{"formula": "CuAu-ordered Ga0.5Al0.5N", "sg": "P-4m2", "case": "shear strain of +2.25% between the [100] and [001] directions", "xc": "r2SCAN-L", "energy relative to the unstrained structure [meV atom⁻¹]": 2.887, "shear stress τ [GPa]": 3.750}
{"formula": "wurtzite BeS", "sg": "P63mc", "case": "+0.75% biaxial strain in the (11-20) plane", "xc": "r2SCAN", "energy relative to the unstrained structure [meV atom⁻¹]": 1.052, "mean in-plane normal stress in the tension-positive convention [GPa]": 1.657}